Computed values

Formula & System & Method & Remark & Result \\
\hline
AlH(CH$_3$)$_2$(ads) → AlH(CH$_3$)(ads) + CH$_3$(ads) on θ-CuAl$_2$(001) (Al-terminated, Cu precoverage 21.9 nm⁻²) & periodic surface cell of 1.46 square nanometres & harmonic transition-state theory on r2SCAN+rVV10//rev-vdW-DF2 & the same calculation in rev-vdW-DF2 missed its lab check on clean surfaces' barriers; the surface itself rearranges; the layer rearranges into a lower form than its reference; it may split as it lands; the layer has a lower arrangement that the search missed; counts from the reactant's rearranged layer; the top may be too high, as its layer is in a higher form than the reactant's; the layer is metastable & log10 k$_{fwd}$ (s⁻¹) at 200 °C 10.4; log10 k$_{fwd}$ (s⁻¹) at 300 °C 11.0; log10 k$_{fwd}$ (s⁻¹) at 400 °C 11.4 \\
SiCl$_2$ adsorbed on Si-terminated PtSi(011) (axes b < a < c) & - & detailed balance with unit sticking on r2SCAN+rVV10//rev-vdW-DF2 & the same calculation in rev-vdW-DF2 missed its lab check on binding energies & log10 k$_{des}$ (s⁻¹) at 200 °C -7.9; log10 k$_{des}$ (s⁻¹) at 300 °C -3.6; log10 k$_{des}$ (s⁻¹) at 400 °C -0.6 \\
amorphous oxide with a metal composition of In:Ga:Zn = 1:4:1 & O atom (bonded to 1 In and 2 Ga at 1.82 to 2.11 Å), no defects, quench #2 & r²SCAN & such values missed their lab check; a learned potential made the glass & ¹⁷O QCC (C_Q) 3.47 MHz; electric-field-gradient (EFG) asymmetry η 0.60 \\
reaction SiCH3* → CH3* + Si* on Si-terminated C54-TiSi2(111) & - & r2SCAN+rVV10//rev-vdW-DF2 & the same calculation in rev-vdW-DF2 missed its lab check; the surface itself rearranges & forward activation barrier from the adsorbed reactant 1.39 eV \\
ZrO$_2$ (polar orthorhombic, No. 29) doped with Al on 3.12% of cation sites and F on 1.56% of anion sites & zero external stress, single Zr$_{31}$AlO$_{63}$F SQS cell, concerted ferroelectric switching by O migration across the cation layers via Pbcm & LDA & not checked against measurements & energy barrier to polarisation reversal, ΔE$_b$ 123.7 meV per formula unit; E$_{reversed}$ − E$_{initial}$ (dopants fixed in place) 0.1 meV per formula unit; spontaneous polarisation along c, taken as half the switched charge 68.1 μC cm⁻² \\
shorted BaTiO$_3$-based FeCAP (P4mm phase, (001) orientation) with Al(001) electrodes & 17 cation planes thick, ending in TiO2, fcc Al strained to fit the film, abrupt single-domain model & r2SCAN+rVV10 & not checked against measurements; carriers spilled into the film in r2SCAN+rVV10, so barriers and fields reflect a pinned band edge, not the interface & out-of-plane polarisation at the film centre normalised to the bulk value 86 % \\
CH$_3$F(ads) → CH$_3$(ads) + F(ads) on IrAl(110) with mixed Al/Ir termination & - & harmonic transition-state theory on r2SCAN+rVV10//rev-vdW-DF2 & the same calculation in rev-vdW-DF2 missed its lab check on barriers & log10 k$_{fwd}$ (s⁻¹) at 200 °C 3.8; log10 k$_{fwd}$ (s⁻¹) at 300 °C 5.5; log10 k$_{fwd}$ (s⁻¹) at 400 °C 6.6; 300 °C reverse rate constant per site at unit coverages, log10(k/s⁻¹) -4.1; common logarithm of the reaction probability per molecule striking the surface from the gas at 300 °C -6.5 \\
amorphous Ta$_2$O$_5$ with a surface OH density of 4.7 nm⁻² & band of the bend of OH bonded to Ta (mixed with the Ta-O stretch of OH bonded to Ta; the 3rd highest in wavenumber of 3 such; one mode per cell), slab model with a cell area of 1.3 nm² & rev-vdW-DF2 & such values missed their lab check in r2SCAN+rVV10; one small patch, and a learned potential made the glass; less sure, as it couples to atoms that were held & vibrational frequency in the harmonic approximation 511 cm-1 \\